Simulation summary

[r2SCAN+rVV10] rearranged fluorinated m-ZrO2(-111) with surface F, after 2.3 O/nm² are each replaced by 2 F, 1.33 nm² cell (remark: a rebuilt layer, which a real surface needn't reach; from a provisional projection): mean F-Zr ICOHP for added F bonded to 2 Zr = -3.79 eV, ICOBI-derived mean bond order of F–Zr bonds formed by added F having 2 Zr in the first coordination shell = 0.42